Computed values

the reaction O3* → O2* + O* on Ir(111) precovered with 1.2 (MeCp) per nm², 1.61 nm² cell by r2SCAN+rVV10//rev-vdW-DF2 (remark: not checked against measurements; an adsorbed state may be short-lived; it may split as it lands) => ΔE_rxn (species adsorbed separately) -2.28 eV
an O dangling bond (backed by one Al) near the interface of amorphous Al2O3 on monolayer WSe2, 1.2 Å into the amorphous Al2O3 from interface 2 by r2SCAN+rVV10 (remark: one site in one model; one charge is only metastable; the defect moves or rebonds away from this site; not converged with the cell's size; the same calculation in HSE06 missed its lab check) => E_t − E_V (+1/-1, ML WSe2) -1.36 eV
clean Si(100)-p(2×2) with buckled dimers, O atom (bonded to H and C) of intact adsorbed CF3COOH, coverage 0.85 per nm² by r2SCAN ΔSCF on r2SCAN+rVV10 geometries (remark: at best metastable, as a reacted form is lower) => O 1s binding energy (referenced to the vacuum level of the adsorbate-free surface, calibrated to one measured line) 538.04 eV
α-cristobalite SiO2(101) with single silanols (one OH per surface Si) at 4.9 per nm², reaction O-Hf(C5H5)(NMe2)(OH)* + H2O → O-Hf(C5H5)(OH)2* + HNMe2 (co-reactant's ligand exchange; following O-H* + HfCp(NMe2)3 → O-Hf(C5H5)(NMe2)2* + HNMe2 and then O-Hf(C5H5)(NMe2)2* + H2O → O-Hf(C5H5)(NMe2)(OH)* + HNMe2; the grafted Hf is bonded to one O of the surface), 1.63 nm² cell by transition-state theory on ωB97M-V//r2SCAN+rVV10 (remark: r2SCAN+rVV10 missed its lab check on barriers) => log10 of the rate constant in s⁻¹ from the adsorbed state at 300 °C 9.3, log10 of the rate constant in s⁻¹ from the adsorbed state at 400 °C 9.5
β-Si3N4(0001) surface terminated with 6.0 NH2 and 6.0 NH per nm², band of the bend of NH bonded to two Si (the lower in wavenumber of 2 such; one mode per cell) at the reacting site after the step N-H* + SiH2I2 → N-SiH2I* + HI, 1.5 nm² cell by rev-vdW-DF2 (remark: not checked against measurements; the product may have lower forms) => infrared intensity per cell for polarization perpendicular to the surface 2.8 km/mol
RbAu5 intermetallic (P6/mmm), r2SCAN structure by PBEsol + Boltzmann transport with a constant mean free path (remark: the same calculation in r2SCAN missed its lab check; a component's sign depends on the scattering that is assumed) => ordinary R_H at 295 K (H ∥ a, low-field limit, negative if electron-like) -1.02 ×10⁻¹⁰ m³/C, low-field ordinary Hall coeff. (295 K, B ∥ c, n-type negative) -3.33 ×10⁻¹⁰ m³/C, directionally averaged low-field Hall coefficient R_0 at T = 295 K -1.79 ×10⁻¹⁰ m³/C
amorphous Na2Si2O5 with one added Cu atom, charge +1, mean over cells' lowest sites by r2SCAN (remark: this method missed its lab check; a learned potential made the glass) => distance between Cu and the closest atom 1.81 Å
clean C54-TiSi2(001), acetic acid adsorbed, 1.57 nm² cell by optB88-vdW//r2SCAN+rVV10 (remark: not checked against measurements; includes a rearrangement of the surface; the slab has a lower form) => adsorption energy for molecular (undissociated) adsorption, negative if favorable -2.10 eV
reaction AlH3(N(CH3)3)* → AlH3* + N(CH3)3* on Al-terminated θ-CuAl2(001) precovered with 2.2 dmap per nm², 1.83 nm² cell, dmap: 1-dimethylamino-2-propoxide by harmonic transition-state theory on RPBE//rev-vdW-DF2 (remark: the surface itself rearranges; no saddle, and the path may rise further; may be too fast, as any rise to the separated fragments isn't counted; the reactant is unbound in this method, so this means little) => log10 of the forward rate constant in s⁻¹ at 200 °C 13.0, log10 of the forward rate constant in s⁻¹ at 300 °C 13.1, log10 of the forward rate constant in s⁻¹ at 400 °C 13.1
reduced-density amorphous InGaZnO4 (ρ = 4.75 g cm⁻³), Ga atom (bonded to 4 O at 1.82 to 1.86 Å), defect-free, quenched sample 7 by r2SCAN with semicore states (remark: such values missed their lab check; a learned potential made the glass; the sign means little, as η is near 1) => ⁷¹Ga NMR quadrupolar coupling parameter C_Q -11.1 MHz
gas-phase reaction B2H6 → 2 BH3 by a collision-limit estimate on CCSD(T)//PBE0-D3(BJ) (remark: not checked against measurements) => common logarithm of an upper bound on the high-pressure-limit rate constant in s⁻¹ at 200 °C -0.3, common logarithm of an upper bound on the high-pressure-limit rate constant in s⁻¹ at 300 °C 2.8, common logarithm of an upper bound on the high-pressure-limit rate constant in s⁻¹ at 400 °C 4.9
amorphous oxide of In and Zn in the atomic ratio 5:1, O atom (bonded to 4 In at 2.10 to 2.35 Å), defect-free, quenched sample 1 by HSE06 on r2SCAN geometries (remark: such values missed their lab check; a learned potential made the glass) => ¹⁷O C_Q -3.23 MHz
step in which adsorbed CCHO and adsorbed O react to give adsorbed CCO and adsorbed OH on Mo(321) by harmonic transition-state theory on optB88-vdW//rev-vdW-DF2 (remark: the same calculation in rev-vdW-DF2 missed its lab check on barriers) => log10 of the site-normalized forward rate constant in s⁻¹ at unit coverages, 200 °C -3.3, log10 of the site-normalized forward rate constant in s⁻¹ at unit coverages, 300 °C -0.4, log10 of the site-normalized forward rate constant in s⁻¹ at unit coverages, 400 °C 1.6, log10 of the reverse reaction rate per site in s⁻¹ at unit coverages and 300 °C 5.0
a-TiO2 (4.1 OH/nm²), reaction O-H* + MoCl5 → O-MoCl4* + HCl at a full inhibitor layer of trimethoxy(propyl)silane (bound by Si(nPr)(OMe)3 + H* → SiC5H13O2* + CH4O; 2.0 per nm²), less one molecule per cell,, 1.46 nm² cell by r2SCAN+rVV10 (remark: one patch of a glass that a learned potential made) => q_B(reacting O, TS) from Bader charge analysis -1.11 e, q_B(reacting H, TS) from Bader charge analysis 0.52 e, q_B(reacting Mo, TS) from Bader charge analysis 2.21 e, q_B(reacting Cl, TS) from Bader charge analysis -0.50 e
B20 CoSi (P213), Ir on Co's site by PBEsol (remark: not checked against measurements) => trace of the relaxation volume tensor 6.2 Å^3, slope of the defect formation energy versus biaxial strain in the (001) plane (tensile positive) -114 meV/%, strain coefficient of the formation energy for uniaxial stress along [100], tension positive -41 meV/%
bimolecular surface reaction of RuCl4 and Si(CH3)3 adsorbates to RuCl3 and SiCl(CH3)3 adsorbates on the (0001) face of ruthenium by rev-vdW-DF2 (remark: this method puts whole depositions too far uphill) => ΔE_rxn (species adsorbed separately) 1.16 eV
amorphous In-Ga-Zn-O (In:Ga:Zn = 4:2:3), In atom (neighbours O at 2.09, 2.18, 2.22, 2.27 and 2.43 Å; H at 1.80 Å; nearest metal In at 3.08 Å; 1.8 Å from the defect) at an O vacancy holding two H (charge +2; as one H on metal and a hydroxyl; the missing O was bonded to 3 In; nearest metals In at 2.1 Å, In at 2.5 Å, Zn at 2.8 Å, In at 2.9 Å and Zn at 3.4 Å) by LAK on r2SCAN geometries (remark: such values missed their lab check, which had only other elements; a learned potential made the glass) => nuclear quadrupole interaction constant C_Q(¹¹⁵In) 343 MHz, asymmetry η_Q of the quadrupole coupling tensor 0.20
gas-phase dissociative ionization e⁻ + InBr3(thf) → InBr3⁺ + THF + 2 e⁻, thf: tetrahydrofuran by PBE0-D3(BJ)//ωB97X-D3(BJ) (remark: not checked against measurements) => thermochemical reaction threshold ΔE(0 K) 11.05 eV
a-Co20Al80, melt-quenched by r2SCAN on PBEsol geometries (remark: a learned potential made the glass) => DOS at the Fermi level 0.35 states/(eV atom)
amorphous oxide of Ga and Zn in the atomic ratio 1:1, H atom (neighbours Ga at 1.60 Å (which has 3 O), Ga at 1.97 Å (4 O); nearest O at 2.30 and 2.52 Å) at an O vacancy holding one H (charge 0; as H on metal; the missing O was bonded to 3 Ga; nearest metals Ga at 1.8 Å, Ga at 1.9 Å, Ga at 2.3 Å, Zn at 3.1 Å and Zn at 3.2 Å) by r2SCAN (remark: not checked against measurements; a learned potential made the glass; this form is never the stable one in HSE06) => A_iso(¹H) 6.7 MHz, smallest-magnitude principal value of the ¹H hyperfine tensor 4.7 MHz, ¹H A-tensor principal value (middle by absolute value) 5.7 MHz, principal value of A(¹H) with the largest magnitude 9.7 MHz
Pt(111) with 0.9 F/nm² on the terrace, etch step *PtF + *F → PtF2(g) (the Pt is an adatom, and takes F from the terrace), 1.07 nm² cell by RPBE//r2SCAN+rVV10 (remark: not checked against measurements; its electronic state is in doubt; the open-shell product is less sure) => ΔE_r for forming the separated products 1.71 eV, desorption energy of the gaseous product from its lowest adsorbed form found 1.48 eV
4H-CSi, interstitial N (N_{i}), 4H polytype, charge +2, spin 1/2, about Cs symmetry, nucleus: Si with 3 C at 1.83 to 1.86 Å and 1 N at 1.84 Å, 1.84 Å from the atom with the most spin, mean of 2 alike by HSE06 (remark: the isotropic part lacks core polarization) => isotropic part of the ²⁹Si hyperfine tensor 10.9 MHz, ²⁹Si dipolar hyperfine coupling T (A∥ = a_iso + 2T) -0.29 MHz
near-interface hydrogen interstitial in HfO2/SiO2/strained Si0.75Ge0.25(001) (lattice-matched in plane to Si), 1.6 Å into the amorphous SiO2 from interface 1, the upper (001) face of Si0.75Ge0.25 against SiO2, bonded to 1 O at charge +1, bonded to 1 Si at charge -1, Fermi level at the VBM of Si0.75Ge0.25, against H2 molecules by HISS (remark: one site in one model; a lower state of another sort isn't counted; its depth differs with its charge; not checked against measurements) => defect formation energy in charge state +1 1.09 eV
(010) 180° domain wall in orthorhombic Pca21 ZrO2, with the tetragonal pattern reversed and the polar layers in register, which is locally Pbca, strained across the polar axis by -1.5% along a and 0% along b by LDA on r2SCAN+rVV10 geometries (remark: not checked against measurements) => wall energy -31.7 mJ/m², barrier for rigid one-step wall motion, O staying in its cation tetrahedron 374.0 mJ/m²
the aqueous cleavage of the Si-N bond of Si(NH2)3-NHSiH3 (a cluster model of silicon nitride) by H2PO4⁻, 3 further explicit waters, etchant at 1 mol/L, associative path by B3LYP-D4/C-PCM (remark: this method missed its lab check; probably overstates the barrier, as another protonated group would leave first; ωB97M-V's Si-N barriers are far below those from measured etch rates) => ΔG at 25 °C from the lower to the upper of the two points defining the ωB97M-V barrier 37.6 kJ/mol
F-terminated β-Ga2O3(010) (11.6 F/nm²), reaction Ga* + 3 F* + H2(g) → Ga vacancy + GaHF2(g) + HF(g) at a top Ga atom (originally bonded to 3 F and 2 O), 1.37 nm² cell by rev-vdW-DF2//r2SCAN+rVV10 (remark: r2SCAN+rVV10 missed its lab check on which materials etch; the surface is metastable, as it has a lower form) => overall reaction energy per atom removed 4.24 eV
hydroxylated monoclinic HfO2(-111), with 2.3 terminal OH and 2.3 bridging OH per nm², surface O atom (bonded to 2 H and Hf; donating an H bond to O; 0.1 Å above the adsorbate-free surface's top heavy atom) beside reacted hexafluoroacetylacetone (enol) (split into C5HF6O2 (on Hf) and H (on O)), coverage 0.76 per nm² by r2SCAN on r2SCAN+rVV10 geometries (remark: other products may be lower) => Bader atomic charge q(O) in the electronic ground state -1.33 e, QTAIM charge of O in the presence of the core hole, including the hole's charge -0.87 e
SiCl(CH3)3 adsorbed on Co(0001) by detailed balance with unit sticking on optB88-vdW//rev-vdW-DF2 (remark: the same calculation in rev-vdW-DF2 missed its lab check on binding energies) => base-10 logarithm of the desorption rate constant in s⁻¹ at 200 °C 9.5, base-10 logarithm of the desorption rate constant in s⁻¹ at 300 °C 10.6, base-10 logarithm of the desorption rate constant in s⁻¹ at 400 °C 11.3
wurtzite Al0.75Sc0.25N with Si on 6.25% of the cation sites and compensating vacancies on 2.08% of the cation sites, (0001) film at +1% biaxial strain, one quasi-random Al32Sc12Si3N48 cell, single domain by r2SCAN+rVV10 (remark: this method missed its lab check) => piezoelectric charge constant d33,f of a clamped film, perpendicular to the film plane 11.56 pm/V
S⁺ formation from MoS⁺ by Mo loss in the gas phase by ωB97M-V//ωB97X-D3(BJ) (remark: not checked against measurements) => dissociation energy D_0 6.68 eV
fifth transition state in the aqueous cleavage of the Si-O bond of Si(NH2)2(OH)-OSiH3 (a cluster model of silicon oxynitride) by acid hydrolysis with H3O⁺, 3 further explicit waters, etchant at 1 mol/L, associative path; at this point: 3 H transfers by ωB97M-V/SMD//B3LYP-D4 => Si-O WBO (bond to leaving group) 0.51, IAO atomic charge at the Si centre 1.79 e, IAO partial charge of the leaving oxygen atom -0.99 e
the gas-phase reaction Ti(NEtMe)(OMe)3 → Ti(OMe)3 + NEtMe by ωB97M(2)//PBE0-D3(BJ) (remark: not checked against measurements) => BDE at 298 K 296.2 kJ/mol